Computed values

formula  space group  method  Sc 3d orbital occupancy per atom  normalized first moment of the occupied Sc 3d projected density of states about EF [eV]  Co 3d orbital occupancy per atom  normalized first moment of the occupied Co 3d projected density of states about EF [eV]  Ga 4s orbital occupancy per atom  normalized first moment of the occupied Ga 4s projected density of states about EF [eV]
Sn₂Ga₃CoSc₃  P6̄2m, no. 189  r²SCAN  1.9  -2.16  7.9  -1.98  1.1  -7.13